## electron-impact cracking of SbCl2Br gas to SbCl2⁺ + Br + 2e⁻
PBE0-D3(BJ)//ωB97X-D3(BJ) results
remark: not checked against measurements
thermodynamic threshold energy at 0 K: 11.15 eV

## gas-phase reaction HfCp2Cl2 + Si(NH2)4 → Hf(NHSi(NH2)3)CpCl2 + CpH, second reactant: a molecular model of an amino group; surface modeled: silicon nitride
PBE0-D3(BJ)//ωB97X-D3(BJ) results
remark: not checked against measurements; another of the model's groups binds in the highest saddle, which may lie too low
ΔH‡ (298 K, singlet path, vs. separated reactants): 58.4 kJ/mol

## InGaZnO4 in the amorphous state, O atom (bonded to 1 In and 2 Ga; to 1 In, 2 Ga and 1 Zn without the defect; 2.89 Å from the defect) at an O vacancy holding one H (charge +1; as H on metal; the missing O was bonded to 1 In, 1 Ga and 2 Zn; nearest metals Ga at 1.9 Å, In at 2.3 Å, Zn at 2.6 Å, Zn at 3.1 Å and In at 3.6 Å)
LAK on r2SCAN geometries results
remark: such values missed their lab check; a learned potential made the glass; includes a lasting rearrangement of the glass
oxygen-17 quadrupolar coupling C_Q: 4.94 MHz

## amorphous SiO2 with 4.1 OH/nm², band of the antisymmetric C-H stretch of CH3 bonded to Si (6 modes per cell) at the reacting site after the step O-H* + SiMe3Cl → O-SiMe3* + HCl, slab model with a cell area of 1.5 nm²
rev-vdW-DF2 results
remark: not checked against measurements; one small patch, and a learned potential made the glass; the product may have lower forms
IR band intensity per simulation cell (electric field along the surface normal): 11 km/mol

## amorphous In-Zn mixed oxide with a molar In-to-Zn ratio of 1:1, O atom (bonded to 2 In and 2 Zn; 2.78 Å from the defect) at an O vacancy holding two H (charge 0; as two H on metals; the missing O was bonded to 2 In and 1 Zn; nearest metals Zn at 1.9 Å, In at 2.0 Å, In at 2.1 Å, In at 3.1 Å and In at 3.4 Å)
LAK on r2SCAN geometries results
remark: such values missed their lab check; a learned potential made the glass; includes a lasting rearrangement of the glass
oxygen-17 quadrupolar coupling C_Q: 2.01 MHz

## NiSi (Pnma, no. 62), substrate-free layer, 0.67 nm thick, parallel to the (010) plane, slab of 4 atomic layers, ordered H adlayer (3.5 atoms/nm²) on the top surface, 300 K, transport along [001]
r2SCAN meta-GGA results
remark: not checked against measurements
ballistic conductance normalised to width: 2.98 G₀/nm
ballistic electrical conductance divided by cross-section area: 0.346 ×10¹⁵ S/m²
ballistic conductance per unit area relative to bulk: 0.689
electrical conductivity normalized to the bulk value for the same constant relaxation time: 0.373
ballistic conductance normalised by that of the bare film for the same transport direction: 0.708

## amorphous In-Ga mixed oxide with a molar In-to-Ga ratio of 1:1, Ga atom (bonded to 4 O; 2.67 Å from the defect) at an O vacancy (charge +2; the missing O was bonded to 1 In and 2 Ga; nearest metals Ga at 1.8 Å, In at 2.3 Å, Ga at 2.7 Å, Ga at 2.8 Å and In at 3.2 Å)
r2SCAN meta-GGA results
remark: not checked against measurements; a learned potential made the glass; includes a lasting rearrangement of the glass; without the cell's charged background, about 0.2 eV higher per unit of positive charge; with the core hole its sign may differ
initial-state ΔBE(Ga 1s) vs. the Ga mean in the defect-free film: 0.13 eV
change in the atom's initial-state Ga 1s binding energy on introducing the defect: 0.31 eV

## dissociative electron ionisation of isolated Te(NCO)2 (products: Te(NCO), NCO⁺, 2 e⁻)
PBE0-D3(BJ)//ωB97X-D3(BJ) results
remark: not checked against measurements
thermodynamic threshold energy at 0 K: 14.22 eV

## the gas-phase reaction ZrCl4 + HF → ZrFCl3 + HCl
ωB97M(2)//PBE0-D3(BJ) results
remark: not checked against measurements; the reactants first form a complex; the barrier from the reactants' complex may be much higher
ΔH‡ (298 K), one step, relative to separated reactants: 1.6 kJ/mol

## beta-Ga2O3, H at an interstitial site paired with a Mg dopant on a Ga site, charge +1, spin 1/2, on the Ga site with 6 O at a mean 2.00 Å, about C1 symmetry, nucleus: H with 1 O at 0.98 Å, part of the defect, 3.62 Å from the atom with the most spin
HSE06 hybrid DFT results
¹H HFC Axx (principal value of smallest magnitude): -1.38 MHz
intermediate-magnitude principal value of the ¹H hyperfine tensor: -1.52 MHz
¹H A-tensor principal component of greatest magnitude: 2.76 MHz

## Mo (Im-3m), F-O pair (F off-centre on a vacant Mo site and interstitial O), 108-site supercell, 2.87 Å apart, sharing no host neighbours, F beside 5 Mo, O beside 4 Mo
RPBE on rescaled r2SCAN geometries results
remark: not checked against measurements; may include binding to the vacancy beside F; the interaction reaches far, so further shells and periodic images may matter
binding energy of the complex (positive if association is favoured): 1.281 eV

## orthorhombic HfO2(100) on amorphous SiO2, O atom (bonded to 2 Si at 1.61 to 1.62 Å with an angle of 117°; 2.5 Å into the amorphous SiO2 from the interface) in a stack
r2SCAN ΔSCF on HSE06 geometries results
remark: atoms' shifts narrowly missed their lab check; one small model of the interface; includes this model's interface dipole
O 1s CLS (ref. mean BE inside o-HfO2): 1.59 eV